Computed values

We ran DFT (r2SCAN) on InPd<sub>4</sub>Sb (Pnma, No. 62) and found that its atomic volume is 17 Å³ per atom.
When InAsTe<sub>3</sub> (Pnma, No. 62) is calculated with r²SCAN+rVV10, the Wulff-shape surface energy Σγ_hkl A<sub>hkl</sub>/ΣA_hkl is 0.21 J m-2, the proportion of the equilibrium particle surface occupied by the dominant facet type is 51 %, the particle flatness (Wulff model) is 2.19 and the particle elongation (Gibbs–Wulff construction) is 1.271.
When Ga<sub>6</sub>La<sub>4</sub>O<sub>15</sub> (Ima2, No. 46) is calculated with HSE06 with spin-orbit coupling where it matters, over all directions, the average electron effective mass is 0.39 m_0.
When Mg<sub>4</sub>Ca<sub>7</sub>BaO<sub>12</sub> (P3m1, No. 156) is calculated with PBE0, the formation energy from the elements is -2.8 eV atom⁻¹.
When KSnSO<sub>4</sub>F(100) (P-1, No. 2) is calculated with r²SCAN+rVV10, the electron affinity χ from a semilocal functional is 1.50 eV and the semilocal ionisation potential IP = E<sub>vac</sub> − E<sub>V</sub> is 5.57 eV.
When the (301) surface of Ta3B2 (P4/mbm) is calculated with DFT (PBEsol), the WF is 4.2 eV.
When α-magnesium orthogermanate (ion: H, by: interstitial, directions: 1) is calculated with r²SCAN (on a learned potential's structures, which DFT didn't relax again where its forces were small, with any size correction from that potential's own relaxations), the E<sub>m</sub> (H_i, lowest-barrier path) is 0.284 eV.
We ran r²SCAN+rVV10 on C<sub>6</sub>H<sub>6</sub>O<sub>8</sub>N<sub>4</sub>F<sub>4</sub> (P2<sub>1</sub>/c, No. 14) and found that its bulk elastic modulus is 19 GPa.